Calculated properties

* 4H-SiC [P63mc], interstitial Ru, 4H polytype, charge +1, spin 1/2, about Cs symmetry, nucleus: Si with 4 C at 1.86 to 1.93 Å and 1 Ru at 2.63 Å, 2.63 Å from the atom with the most spin: HSE06 (remark: the isotropic part lacks core polarization) ²⁹Si HFC Axx (principal value of smallest magnitude) -35.0 MHz, intermediate-magnitude principal value of the ²⁹Si hyperfine tensor -35.2 MHz, largest-magnitude principal component of A(²⁹Si) -39.5 MHz
* β-Si3N4, Hf_Si–C_Si pair, charge -1, spin 1/2, about Cs symmetry, nucleus: Si with 4 N at 1.73 to 1.74 Å, 2.65 Å from the atom with the most spin, mean of 2 alike: HSE06 (remark: the isotropic part lacks core polarization) ²⁹Si HFC Axx (principal value of smallest magnitude) -26.3 MHz, intermediate-magnitude principal value of the ²⁹Si hyperfine tensor -27.3 MHz, largest-magnitude principal component of A(²⁹Si) -32.6 MHz
* diamond cubic Si [Fd-3m, no. 227], Se_Si–Au_Si pair, charge 0, spin 1/2, about Cs symmetry, nucleus: Si with 4 Si at 2.32 to 2.36 Å, 3.84 Å from the atom with the most spin, mean of 2 alike: HSE06 (remark: sensitive to the k-mesh; the isotropic part lacks core polarization) ²⁹Si HFC Axx (principal value of smallest magnitude) -17.2 MHz, intermediate-magnitude principal value of the ²⁹Si hyperfine tensor -17.4 MHz, largest-magnitude principal component of A(²⁹Si) -24.9 MHz
* zinc-blende SiGe [F-43m], Cr on Si's site, an ordered alloy, charge -1, spin 3/2, about C3v symmetry, nucleus: Si with 4 Ge at 2.37 to 2.41 Å, 3.87 Å from the atom with the most spin, mean of 3 alike: HSE06 (remark: may be spin-contaminated; the isotropic part lacks core polarization) ²⁹Si HFC Axx (principal value of smallest magnitude) -3.08 MHz, intermediate-magnitude principal value of the ²⁹Si hyperfine tensor -3.88 MHz, largest-magnitude principal component of A(²⁹Si) -4.15 MHz
* HfO2 [Pca21, no. 29], Si_Hf–Sc_Hf pair, charge -2, spin 1/2, about C1 symmetry, nucleus: Si with 3 O at 1.68 to 1.70 Å, part of the defect and with the most spin: HSE06 (remark: the electron may be partly the host's own; the isotropic part lacks core polarization) ²⁹Si HFC Axx (principal value of smallest magnitude) -1630 MHz, intermediate-magnitude principal value of the ²⁹Si hyperfine tensor -1631 MHz, largest-magnitude principal component of A(²⁹Si) -1809 MHz
* alpha-quartz SiO2 [P3221], C on Si's site next to Hf on Si's site, charge +1, spin 1/2, about C1 symmetry, nucleus: Si with 4 O at 1.61 to 1.62 Å, 3.94 Å from the atom with the most spin: HSE06 (remark: the isotropic part lacks core polarization) ²⁹Si HFC Axx (principal value of smallest magnitude) 0.61 MHz, intermediate-magnitude principal value of the ²⁹Si hyperfine tensor 1.28 MHz, largest-magnitude principal component of A(²⁹Si) 1.36 MHz